{"compound": "C9H10ClF2NPd", "space_group": "P-1", "method": "r2SCAN+rVV10", "modulus of the chlorine nuclear quadrupole coupling e²Qq/h [MHz]": 21.7, "highest-frequency Cl NQR line [MHz]": 12.1}
{"compound": "LaFe9Al4", "space_group": "I4/mcm", "method": "r2SCAN", "modulus of the aluminum nuclear quadrupole coupling e²Qq/h [MHz]": 6.33, "highest-frequency Al NQR line [MHz]": 1.90}